Calculated properties

[optB88-vdW] ordered W0.75Mo0.25GeSi in P4mm, neutral Mo monovacancy, 48-atom host supercell, chemical potentials taken from the elemental phases (remark: doubtful: it includes the strain energy of another functional's geometry): E_f = 2.9 eV
[HSE06 hybrid DFT] Ga3 Pd1 Sc4 in Pmm2, neutral Ga monovacancy (site 1 of 3), 32-atom host supercell, chemical potentials taken from the elemental phases (remark: doubtful: it includes the strain energy of another functional's geometry): E_f = 2.1 eV
[DFT (PBEsol)] Mn2CoNi5 in P4/mmm, neutral Mn vacancy (next to 4 Co and 8 Ni), 32-atom cell, from the pure elements: E_f = 2.3 eV
[DFT (PBEsol)] Fe2 Ge1 P1 Y1 in I4mm, neutral antisite Fe on the P sublattice, 25-atom host supercell, chemical potentials taken from the elemental phases: E_f = 3.5 eV
[PET-OMat-S (machine-learned potential)] O1 Se2 Sn1 Y1 in P4/nmm, neutral Se monovacancy (4-fold site), 30-atom host supercell, chemical potentials taken from the elemental phases (remark: doubtful: it includes the strain energy of another functional's geometry): E_f = 1.0 eV
[r2SCAN meta-GGA] Al1 Ga1 S3 in R32, neutral antisite Al on the Ga sublattice, 40-atom host supercell, chemical potentials taken from the elemental phases: E_f = -1.5 eV
[SCAN+rVV10] Ag1 Se3 Sn2 Te1 in R-3m, neutral antisite Sn on the Te sublattice, 28-atom host supercell, chemical potentials taken from the elemental phases (remark: doubtful: it includes the strain energy of another functional's geometry): E_f = 0.6 eV
[r2SCAN meta-GGA] rocksalt UAs, neutral U monovacancy, in the arsenic-rich limit, using a cell of 32 atoms (remark: doubtful: it includes the strain energy of another functional's geometry): E_f = 0.1 eV
[HSE06 hybrid DFT] Au1 N3 Zr4 in P63/mmc, neutral Zr monovacancy (6-fold site), 48-atom host supercell, chemical potentials taken from the elemental phases (remark: doubtful: it includes the strain energy of another functional's geometry): E_f = 3.8 eV
[r2SCAN meta-GGA] Ti2CuAl3 in R-3m, neutral Ti-on-Cu antisite, 48-atom cell, from the pure elements: E_f = 1.2 eV
[MACE-MPA-0 (machine-learned potential)] MoFeRhNi in I-4m2, neutral Mo-on-Ni antisite, 36-atom cell, from the pure elements: E_f = 1.0 eV
[DFT (PBEsol)] Ti2CN in P-1, neutral C vacancy (site 1 of 2), 24-atom cell, from the pure elements: E_f = 1.0 eV
[DFT (PBEsol)] Cs2RbGaF6 in Fm-3m, neutral Cs-on-Rb antisite, 40-atom cell, from the pure elements: E_f = 0.4 eV
[r2SCAN+SOC] Ge1 In2 S1 Te2 in P3m1, neutral In monovacancy (next to 3 S and 3 Te), 24-atom host supercell, chemical potentials taken from the elemental phases: E_f = 0.2 eV
[r2SCAN meta-GGA] RuGaF6 in R-3, neutral F vacancy, 32-atom cell, from the pure elements: E_f = 4.7 eV
[r2SCAN meta-GGA] Nb5 S2 in P-1, neutral interstitial C atom, in the sulfur-rich limit, using a cell of 28 atoms: E_f = -0.7 eV
[PET-MAD-S 1.6 (machine-learned potential)] In2 S4 Sc1 in Imma, neutral Sc self-interstitial, 28-atom host supercell, chemical potentials taken from the elemental phases: E_f = -2.8 eV
[MACE-MPA-0 (machine-learned potential)] Sr2YRh4Sb3 in P-4m2, neutral Sr interstitial, 30-atom cell, from the pure elements: E_f = 3.0 eV
[optB88-vdW] Al11 Ti5 in P4mm, neutral Ti monovacancy (site 4 of 5), in the titanium-rich limit, using a cell of 32 atoms (remark: doubtful: it includes the strain energy of another functional's geometry): E_f = 1.7 eV
[BEEF-vdW] Mg3RhAl3Si2 in P31m, neutral B interstitial, 54-atom cell, from the pure elements (remark: doubtful: it includes the strain energy of another functional's geometry): E_f = 1.0 eV
[PET-MAD-S 1.6 (machine-learned potential)] H1 I1 O1 Pb1 in C2/m, neutral H monovacancy, 32-atom host supercell, chemical potentials taken from the elemental phases (remark: doubtful: it includes the strain energy of another functional's geometry): E_f = 1.8 eV
[SG4] Au14CuIn in Amm2, neutral Au vacancy (site 4 of 7), 32-atom cell, from the pure elements: E_f = 0.6 eV
[r2SCAN+rVV10] ordered W0.75Mo0.25Se0.75Te1.25 in Cm, neutral Te monovacancy (site 2 of 5), 24-atom host supercell, chemical potentials taken from the elemental phases: E_f = 2.8 eV
[DFT-LDA] Mo1 S1 Se9 Ta4 in R3m, neutral antisite S on the Se sublattice (site 2 of 9), 45-atom host supercell, chemical potentials taken from the elemental phases (remark: doubtful: it includes the strain energy of another functional's geometry): E_f = -0.8 eV
[HSE06 hybrid DFT] Bi1 I6 In1 Na2 in R3, neutral Na monovacancy (site 2 of 2), 40-atom host supercell, chemical potentials taken from the elemental phases (remark: doubtful: it includes the strain energy of another functional's geometry): E_f = 3.0 eV
[optB88-vdW] Nb1 S4 W1 in R3m, neutral antisite W on the Nb sublattice (site 2 of 2), 36-atom host supercell, chemical potentials taken from the elemental phases (remark: doubtful: it includes the strain energy of another functional's geometry): E_f = 0.6 eV
[r2SCAN+rVV10] Al3 As1 In3 P5 in P1, neutral P monovacancy (site 2 of 5), 24-atom host supercell, chemical potentials taken from the elemental phases: E_f = 3.3 eV
[TM] Ca4InSb in P4/mmm, neutral Sb-on-Ca antisite, 24-atom cell, from the pure elements (remark: doubtful: it includes the strain energy of another functional's geometry): E_f = 0.4 eV
[OFR2] BaAgBi in P-6m2, neutral Kr interstitial, 24-atom cell, from the pure elements (remark: doubtful: it includes the strain energy of another functional's geometry): E_f = 2.0 eV
[optB88-vdW] Mg5LaY2 in I4/mmm, neutral B interstitial, 40-atom cell, from the pure elements (remark: doubtful: it includes the strain energy of another functional's geometry): E_f = 0.1 eV
[MACE-MPA-0 (machine-learned potential)] NbAgIn2 in P4/mmm, neutral In vacancy, 32-atom cell, from the pure elements: E_f = 1.3 eV
[PET-OMat-S (machine-learned potential)] AgCu2Al in P4mm, neutral Ag-on-Cu antisite (8-fold site), 32-atom cell, from the pure elements: E_f = 0.5 eV